Computed values

Q: What does r²SCAN+U give for RaLaCoTiO6 (space group R-3)?
A: The density is 7.48 g/cm³ and the E_hull (compound itself excluded from the hull) is 48 meV atom⁻¹.

Task: estimate the r2SCAN meta-GGA result for Ba2ThTiO6 (space group No. 225).
Answer: volume per atom 15.5 Å³/atom

Task: estimate the r2SCAN meta-GGA result for NaLiPt2Zn4 (space group No. 123).
Answer: modulus of elasticity in shear 33 GPa and modulus of elasticity 89 GPa

Q: What does HSE06 hybrid DFT give for Rb3BAs2 (space group No. 15)?
A: The calculated min. direct gap is 2.39 eV.